Calculated properties

[PBEsol] AlBN2 (No. 115), biaxially strained by +1.5% in the (110) plane (remark: without LO-TO splitting): highest zone-center phonon = 927 cm-1